DFT results

When tetragonal MnRh2Cd4 (space group P4/mmm) is calculated with r2SCAN meta-GGA, the atomic volume is 18.6 A^3/atom. We ran WC on Cu2Ni (space group P-3m1) and found that its ΔH_f is 0.00 eV per atom. When cubic NbAlF3 (space group Pm-3m) (at the lattice parameters of NbInF3) is calculated with DFT-LDA, the density of electronic states g(E) within roughly 0.2 eV on either side of the Fermi level is 1.309 states/eV per atom. Experiment gives unstrained InF3 (R-3c) a band gap of 8.2 eV. We ran PBEsol+D3(BJ) on rhombohedral InF3 (space group R-3c) (biaxially strained by -2% in the (0001) plane) and found that its theoretical band gap is 4.12 eV. When tetragonal Pt4Cu3Al (space group I4/mmm) is calculated with OFR2, the density of electronic states g(E) within roughly 0.2 eV on either side of the Fermi level is 0.395 states/eV per atom. When monoclinic ordered Co3Al2.5Ga1.5 (space group Pm) (Pm site ordering, fraction of unlike pairs = 58%) is calculated with DFT-LDA (remark: doubtful: it includes the strain energy of another functional's geometry), the total energy with respect to the Pm configuration with 75% unlike-atom pairs is 2.925 meV per atom. We ran DFT (PBEsol) on BaTiSe3 (space group P3m1) (+1.5% shear strain between [0001] and [11-20]) and found that its lowest ω_opt(Γ) (< 0 if imaginary) is 77.52 1/cm. We ran PET-MAD-S 1.6 (machine-learned potential) on K2CaTiSe4 (space group P2/m) and found that its bulk modulus B is 40 GPa.